Simulation summary

At the PET-OMAD-S (machine-learned potential) level, the neutral $\mathrm{Sb_{As}}$ defect in orthorhombic Ga$_2$AlAsSb$_2$ (#44) (30-atom cell, from the pure elements) shows a ΔE$_f$ of 0.39 eV. According to GGA-PBEsol, MoPt2-type VNi$_2$(010) surface (8.8 Å film) has an E$_{surf}$ of 3.28 J m-2. According to GGA-PBE, monoclinic Be$_3$ZnSTe$_2$Se (#8) has a CBM effective mass of 0.29 m0. At the r²SCAN level, monoclinic Mg$_2$Zn$_3$CdO$_6$ (#8) (remark: doubtful) shows a harmonic mean of the directional hole effective masses of 0.740 m0. According to DFT-LDA, the $\mathrm{Bi_{Te}}$ defect (site 1 of 2) in a sheet of GeSb$_2$Se$_2$Te$_2$ (1 in 8) (remark: doubtful: it includes the strain energy of another functional's geometry) has a substitution energy E$_{sub}$ of 0.69 eV. According to PET-OMAD-S (machine-learned potential), a sheet of rhombohedral Pt$_2$PBr (#160) (1 layer) (remark: doubtful: it includes the strain energy of another functional's geometry) has a formation energy from the elements of -0.20 eV/atom. At the GGA-PBEsol level, tetragonal VNbO$_4$(110) surface (#109) (4.7 Å film) shows a net spin moment of 0.33 μ_B/atom. According to GGA-PBEsol, L12 PtFe$_3$(111) surface (#221) (8.6 Å film) (remark: doubtful) has a D(E) averaged from about 0.2 eV below to about 0.2 eV above E$_F$ of 1.199 states/eV per atom. According to GGA-PBE, the neutral $\mathrm{Ga_{Mn}}$ defect in cubic MnGa$_4$ (#229) (30-atom cell, Mn-rich) (remark: doubtful: it includes the strain energy of another functional's geometry) has a ΔE$_f$ of 4.18 eV. At the GGA-PBEsol level, trigonal MnFe$_2$(10$\bar{1}$0) surface (#164) (6.8 Å film) shows an average nearest-neighbor distance of 2.341 Å, a slab thickness between the outermost nuclei of 5.728 Å and a shortest interatomic distance of 2.253 Å. At the DFT-LDA level, a sheet of VS2 (P-3m1) (2 layers) shows a cleavage energy of 0.32 J m-2. According to GGA-PBE, tetragonal RuNi(101) surface (#123) (4.2 Å film) has a D(E) averaged from about 0.2 eV below to about 0.2 eV above E$_F$ of 1.425 states/eV per atom. At the r2SCAN+rVV10 level, the $\mathrm{Cl_{S}}$ defect (next to 3 Hf) in trigonal HfZrS$_2$Se$_2$ (#156) (1 in 8) shows a calculated largest energy gap near the Fermi level of 0.553 eV and a calculated energy separation between the highest filled and lowest empty states of 0.000 eV. According to DFT-LDA, a sheet of trigonal CoNiAsI (#156) (2 layers) has a D(E) averaged from about 0.2 eV below to about 0.2 eV above E$_F$ of 0.877 states/eV per atom. At the SevenNet-l3i5 (machine-learned potential) level, orthorhombic TiNbS$_4$(100) surface (#65) (12.5 Å film) shows an E$_{surf}$ of 0.24 J m-2. At the CHGNet 0.3.0+D3(BJ) (machine-learned potential) level, a sheet of orthorhombic tin monoxide (SnO) (#31) (1 layer) shows a cleavage energy of 0.34 J m-2.